Simulation summary

Within DD-PBE0 on HSE06 geometries, a Cu_{i}-C_{Si} pair in quartz (silicon(IV) oxide) [P3_221, No. 154] (charge +2, spin 1/2, about C1 symmetry, nucleus: O with 1 Si at 1.61 Å and 1 Cu at 1.80 Å, 1.8 Å from the atom with the most spin) (remark: the sign means little, as η is near 1) is found to have an electric quadrupole interaction constant eQV_zz/h of O-17 of -4.01 MHz.
A v_{O}-v_{O} pair in B4 zinc monoxide (charge +1, spin 1/2, about C1 symmetry, nucleus: O with 4 Zn at 1.93 to 2.00 Å, 3.8 Å from the atom with the most spin) was studied in r2SCAN on HSE06 geometries (remark: this charge is never the stable one), where its electric quadrupole interaction constant eQV_zz/h of O-17 equals -0.87 MHz and its ∫(ρ↑ − ρ↓) dV over the atom's Voronoi cell equals 0.025 electrons.
A v_{O}-Al_{Hf} pair in monoclinic hafnium(IV) oxide [P2_1/c, No. 14] (charge +2, spin 1/2, on the O site with 3 Hf at a mean 2.08 Å, about C1 symmetry, nucleus: O with 1 Al at 1.85 Å and 2 Hf at 2.08 to 2.18 Å, 2.39 Å from the atom with the most spin) was studied in r2SCAN on HSE06 geometries, where its electric quadrupole interaction constant eQV_zz/h of O-17 equals -2.64 MHz and its ∫(ρ↑ − ρ↓) dV over the atom's Voronoi cell equals 0.139 electrons.
Within HSE06, a Fe_{i} center in sapphire (aluminum(III) oxide) (charge 0, spin 1, about S6 symmetry, nucleus: O with 4 Al at 1.85 to 2.05 Å and 1 Fe at 2.13 Å, 2.13 Å from the atom with the most spin, mean of 6 alike) (remark: the sign means little, as η is near 1) is found to have an electric quadrupole interaction constant eQV_zz/h of O-17 of 1.39 MHz and a ηQ of 0.91.